r²SCAN predicts that Ba2OsGaO6 in Fm-3m (remark: not the ground state) has an incompressibility of 173 GPa.
EAM (force field) predicts that cubic Ta (tantalum) in Im3̄m, #229 has an incompressibility of 192 GPa. Measurements on it find a bulk modulus of 200 GPa (300 K).
PET-OMAD-S (machine-learned potential) predicts that ZrNbN2 in P3m1 has an incompressibility of 260 GPa.
LDA gives cubic LiZnP (lithium zinc phosphide) in F4̄3m, #216 an incompressibility of 77 GPa.
EAM (force field) predicts that tetragonal PdNi₃ in P4/mmm, #123 has an incompressibility of 155 GPa.
MACE-MPA-0 (machine-learned potential) gives FeCoB in Cm an incompressibility of 234 GPa.
SevenNet-0 (machine-learned potential) predicts that trigonal In₂ScAlN₄ in P3m1, #156 has an incompressibility of 138 GPa.
GFN1-xTB (tight binding) predicts that trigonal SnGe₂ in P3m1, #156 has an incompressibility of 65 GPa.
SevenNet-l3i5 (machine-learned potential) gives tetragonal InGaSe₂ in P4/mmm, #123 an incompressibility of 47 GPa.
SevenNet-0 (machine-learned potential) gives rhombohedral InGa₂AlSb₄ in R3m, #160 an incompressibility of 41 GPa.
PET-OMat-S (machine-learned potential) gives hexagonal TiMoN₂ in P6₃/mmc, #194 an incompressibility of 304 GPa.
MACE-MPA-0 (machine-learned potential) predicts that orthorhombic Sr₂HfTiO₆ in Amm2, #38 has an incompressibility of 134 GPa.